r2SCAN+rVV10, from the optical spectrum gives Ag3 O4 Rb10 (R3̄m) an intraband plasma energy ħω_p of 2.43 eV.
r2SCAN, from the optical spectrum gives Ca4 La1 O5 (I4/m) an intraband plasma energy ħω_p of 3.45 eV.
r2SCAN+rVV10, from the optical spectrum gives NiAs-type NiTe an intraband plasma energy ħω_p of 5.76 eV.
r2SCAN+rVV10, from the optical spectrum gives La4BiSe3 (Pm-3m) an intraband plasma energy ħω_p of 4.26 eV.
r2SCAN, from the optical spectrum predicts that In7 Li3 (P6₃mc) has an intraband plasma energy ħω_p of 5.09 eV.
r2SCAN, from the optical spectrum gives Al1 Cu2 O2 (P3̄m1) an intraband plasma energy ħω_p of 2.51 eV.
r2SCAN+rVV10, from the optical spectrum predicts that Ag2 Ba3 Li2 Na1 Po2 Te6 (Cmm2) has an intraband plasma energy ħω_p of 4.68 eV.
r2SCAN, from the optical spectrum predicts that Mg1 Pt1 Sn1 (P6̄2m) has an intraband plasma energy ħω_p of 5.16 eV.
r2SCAN, from the optical spectrum predicts that Cu1 Li4 Si2 Zn1 (P6̄m2) has an intraband plasma energy ħω_p of 4.37 eV.
r2SCAN+rVV10, from the optical spectrum gives Ba16 Ni1 Si29 Zn2 (Pmm2) (wavelength: 633, thickness: 10) an intraband plasma energy ħω_p of 2.79 eV.
PBEsol, from the optical spectrum predicts that Zr3C2Cl2 (P-3m1) (wavelength: 555, thickness: 200) has an intraband plasma energy ħω_p of 3.01 eV.
r2SCAN, from the optical spectrum predicts that ZnTh6S4 (Cmcm) has an intraband plasma energy ħω_p of 2.47 eV.
PBEsol, from the optical spectrum predicts that PrAu3In2 (P63/mmc) (wavelength: 633, thickness: 10) has an intraband plasma energy ħω_p of 4.04 eV.
r2SCAN+rVV10, from the optical spectrum gives I2 La1 Se4 Sr2 Y2 (I4mm) an intraband plasma energy ħω_p of 2.86 eV.
r2SCAN, from the optical spectrum gives Ba3 In1 O12 Ta4 (Im3̄m) an intraband plasma energy ħω_p of 4.27 eV.
r2SCAN, from the optical spectrum gives K12 O6 W1 (Im3̄m) an intraband plasma energy ħω_p of 1.39 eV.